DFT results

methylated amorphous SiO$_{2}$ with 2.8 Si-CH$_{3}$/nm² and 1.4 OH/nm² (model of SiOCH), reaction O-H* + Ru(C6H6)(chd) → O-Ru(C6H6)(chd·H)* (Ru(C6H6)(chd) = (benzene)(1,3-cyclohexadiene)ruthenium), cell footprint 1.45 nm², gas pressure set to 10 Pa / transition-state theory on r2SCAN+rVV10 (remark: this method missed its lab check on sticking probabilities; a lower path may exist; one patch of a glass that a learned potential made; the product can fall back, so it assumes a further step that takes 1 s; the slab may have a lower form) / log10 of the net turnover frequency in s⁻¹ at 150 °C, neglecting competing reactions -8.2 / log10 of the net turnover frequency in s⁻¹ at 250 °C, neglecting competing reactions -9.6 / log10 of the net turnover frequency in s⁻¹ at 350 °C, neglecting competing reactions -10.6 / log10 of the net turnover frequency in s⁻¹ at 450 °C, neglecting competing reactions -11.3